DFT results

Task: estimate the DFT (r2SCAN) result for NaYCo4O8 (F-43m) (under biaxial strain of -3% in the (001) plane) (remark: doubtful).
Answer: hole effective mass m_h* harmonically averaged over directions 7.242 mₑ

Task: estimate the AM05 result for YSc2AlN4 (Pmmm).
Answer: theoretical electronic band gap 0.20 eV

Q: What does DFT (r2SCAN) give for TiRuAl3 (P3m1)?
A: The average DOS within approximately ±0.2 eV of the Fermi level is 0.417 states/eV per atom.

Task: estimate the r2SCAN+rVV10 result for CH3N3O2S (P-1) ([001] axis strained uniaxially by +1%).
Answer: hole effective mass m_h* harmonically averaged over directions 4.809 mₑ, ΔE vs. the undeformed cell 0.033 meV per atom and uniaxial stress (+ tensile, − compressive) 0.072 GPa

Q: What does WC give for Pb2CdSnS4 (Imm2) (remark: doubtful: it includes the strain energy of another functional's geometry)?
A: The ΔE vs. P4mm order is 2.429 meV per atom.

Task: estimate the DFT (r2SCAN) result for Ba3Sc2Cr2As2O5 (I4/mmm) (under biaxial strain of -3% in the (100) plane).
Answer: magnetization M 0.00 μ_B/atom

Q: What does DFT (PBEsol) give for TiMo2 (Fd-3m)?
A: The lowest optical phonon frequency at Γ (imaginary shown as negative) is 157.8 1/cm.

Task: estimate the DFT (r2SCAN) result for Bi2FeScO6 (P4/mmm) (remark: doubtful).
Answer: magnetization M 0.19 μ_B/atom

Task: estimate the SCAN result for InBi2 (P6/mmm) (-0.8% uniaxial strain along [1-100]) (remark: doubtful).
Answer: average Fermi velocity 10.61 10⁵ m/s

Q: What does DFT-LDA give for VPt2Se6 (P-3m1)?
A: The average DOS within approximately ±0.2 eV of the Fermi level is 0.362 states/eV per atom, the DOS spin polarization near E_F is 72.98 % and the largest local spin magnetic moment μ_spin is 1.423 Bohr magnetons.

Q: What does DFT-LDA give for LiS (Fm-3m)?
A: The average DOS within approximately ±0.2 eV of the Fermi level is 0.911 states/eV per atom and the average Fermi velocity is 4.412 10⁵ m/s.

Task: estimate the PET-OMat-S (machine-learned potential) result for L12 Cu3Ag (Pm-3m).
Answer: heat of formation 0.08 eV per atom